DFT (r2SCAN) run on Y₆RhO₁₂ (space group No. 148) finished: conduction-band effective mass = 19.00 m₀
r2SCAN+U+rVV10 run on NiSbO2Cl (space group P21/m) finished: nickel electric field gradient (Vzz) = 5.43 ×10²¹ V/m², quadrupole asymmetry parameter for nickel = 0.07, magnitude of the Ni quadrupole coupling constant = 21.3 MHz, frequency of the uppermost Ni NQR line = 10.6 MHz, antimony electric field gradient (Vzz) = -31.5 ×10²¹ V/m², quadrupole asymmetry parameter for antimony = 0.31